Calculated properties

compound & case & method & remark & result \\
\hline
amorphous Ga-Zn-O with Ga:Zn = 1:2 & Zn atom (bonded to 4 O; 2.42 Å from the defect) at interstitial H (charge +1; as a hydroxyl; nearest metals Ga at 2.4 Å, Zn at 2.4 Å, Zn at 2.4 Å, Zn at 2.7 Å and Zn at 2.9 Å) & DFT-r2SCAN & such values missed their lab check; a learned potential made the glass; includes a lasting rearrangement of the glass & nuclear quadrupole coupling constant C_Q of ⁶⁷Zn -11.9 MHz; quadrupolar asymmetry parameter η$_Q$ 0.58 \\
reaction of adsorbed Ti(NH$_3$)Br$_3$ to give adsorbed Ti(HBr)(NH$_2$)Br$_2$ on a slab of TiN(100) terminated by N/Ti & - & harmonic transition-state theory on optB88-vdW//rev-vdW-DF2 & the same calculation in rev-vdW-DF2 missed its lab check on barriers; further bonds break past the saddle & log10 of the forward rate constant in s⁻¹ at 200 °C -5.1; log10 of the forward rate constant in s⁻¹ at 300 °C -1.9; log10 of the forward rate constant in s⁻¹ at 400 °C 0.3; log10 of the reverse rate constant in s⁻¹ at 300 °C 7.9 \\